At the PBEsol+DMFT level, PtCuMo (I4mm, #107) shows a theoretical band gap of 0.00 eV.

According to DFT-r2SCAN, Ga5InAs6 (P31m, #157) (ε_[11-20] = +3%, uniaxial) (remark: without LO-TO splitting) has a highest zone-center phonon of 263 cm-1.

According to DFT-r2SCAN, Zn3Cd2S2Se3 (Imm2, #44) (ε_[010] = -2.25%, uniaxial) (remark: without LO-TO splitting) has a highest zone-center phonon of 307 cm-1.

At the HSE12 level, Al4AsS3 (I4/mmm, #139) shows a volume of 17.1 Å³/atom.

According to HSE06+D3(BJ), MoW3S3Se5 (P3m1, #156) has a volume of 18.1 Å³/atom.

According to PBEsol+DMFT, Nb2GaC (R3m) has a largest lasting moment of a d shell in the paramagnet of 0.095 μB, a largest instantaneous moment of a d shell of 1.694 μB and a mass enhancement of the quasiparticles of 1.078.

At the rev-vdW-DF2 level, GaIn3N2As2 (P3m1, #156) (remark: doubtful: it includes the strain energy of another functional's geometry) shows a formation energy of 0.04 eV/atom.

According to PET-OMAD-S (machine-learned potential), CuIr2Ti (P4/mmm, #123) has a volume of 13.5 Å³/atom.

At the PBEsol+DMFT level, Ni2ScP2 (I4/mmm, #139) shows a largest lasting moment of a d shell in the paramagnet of 0.006 μB, a largest instantaneous moment of a d shell of 0.952 μB and a mass enhancement of the quasiparticles of 1.114.

According to DFT-r2SCAN, AlIn4AuTe8 (P-42m, #111) has a density of 5.769 g/cm³, a mean distance to the nearest neighbour of 2.724 Å, a lattice constant a of 6.272 Å, a lattice constant c of 12.47 Å and a mean distance from the Au site to its 4 nearest neighbours of 2.750 Å.

At the DFT-PBEsol level, Ca4N2HI (R-3m, #166) shows an electron effective mass of 0.70 m_e.

At the DFT-HSE06 level, GaPdBaSi2 (I4mm, #107) shows a lowest optical phonon at the zone centre (negative if imaginary) of 78.12 cm⁻¹.

At the DFT-r2SCAN level, BaMnWO6 (P312) (-2% uniaxial strain along [11-20]) shows a volume of 14.3 Å³/atom.

According to DFT-r2SCAN, Cu4Pd (I4/m, #87) (ε_[001] = +2.25%, uniaxial) has a lattice constant a of 5.711 Å, a lattice constant c of 3.757 Å, a density of 9.775 g/cm³, a mean distance to the nearest neighbour of 2.509 Å, a shortest distance from Pd to its first shell of neighbours of 2.578 Å and a longest distance from Pd to its first shell of neighbours of 2.610 Å.

At the SevenNet-l3i5 (machine-learned potential) level, Ni2ZrSi2 (I4/mmm, #139) (+2.4% equibiaxial strain in (001)) shows a lowest optical phonon at the zone centre (negative if imaginary) of 113.6 cm⁻¹.

According to DFT-PBEsol, Zn2CuMo (P4/mmm, #123) has a formation energy of 0.00 eV/atom.